Computed values

[AM05+SOC] TaW3 [#123] (remark: doubtful: it includes the strain energy of another functional's geometry): formation energy = -0.07 eV per atom
[PET-OMat-S (machine-learned potential)] Y2NiAg [Amm2]: formation energy = -0.35 eV per atom
[r2SCAN+D3(BJ)] K3Lu3Se4S2 [C2/m]: formation energy = -2.05 eV per atom
[PBEsol] CdPbPAs [#24]: formation energy = 0.10 eV per atom
[PET-MAD-S 1.6 (machine-learned potential)] AgCu2InSe4 [#121]: formation energy = -0.32 eV per atom
[LDA] Mg3YPd4 [#123] (remark: doubtful: it includes the strain energy of another functional's geometry): formation energy = -0.75 eV per atom
[HSE06] YSc3In2N6 [#10]: formation energy = -1.22 eV per atom
[PBEsol] HgZn7S7Se [#156]: formation energy = -0.72 eV per atom
[HSE06] CaO (calcia) (remark: doubtful: it includes the strain energy of another functional's geometry): formation energy = -3.03 eV per atom; vs lab value: formation enthalpy = -151.9 kcal/mol (cubic)
[LDA] LiBSiS4 [I-4] (remark: doubtful: it includes the strain energy of another functional's geometry): formation energy = -0.85 eV per atom
[r²SCAN] Ag2PbTe3 [Imm2]: formation energy = -0.11 eV per atom
[HSE06] Mg5ZnS2Te4 [#8]: formation energy = -1.09 eV per atom
[BEEF-vdW] Hf4SnS6Se4 [P3m1]: formation energy = -1.29 eV per atom
[PBEsol] HfW5Ga2 [#115]: formation energy = 0.00 eV per atom
[LDA] Ca2PtAu [#38] (remark: doubtful: it includes the strain energy of another functional's geometry): formation energy = -0.83 eV per atom
[PET-OMat-S (machine-learned potential)] BaGa4Ge3 [#123]: formation energy = -0.19 eV per atom